Simulation summary

CaNi2AlGa (space group F222) by LDA (remark: doubtful: it includes the strain energy of another functional's geometry) => energy of mixing from CaNi2Ga2 and CaNi2Al2 in the I4/mmm structure -0.245 meV/atom